Computed values

Compound, Case, Method, Remark, ¹¹⁵In quadrupolar coupling constant C_Q [MHz]
amorphous 3:2:1 indium-gallium-zinc oxide, "In atom (bonded to 5 O; 3.83 Å from the defect) at an O vacancy holding two H (charge 0; as two H on metals; the missing O was bonded to 3 In and 1 Ga; nearest metals In at 2.1 Å, Ga at 2.2 Å, In at 2.4 Å, In at 2.4 Å and Ga at 3.7 Å)", HSE06 on r2SCAN geometries, "such values missed their lab check, which had only other elements; a learned potential made the glass", 86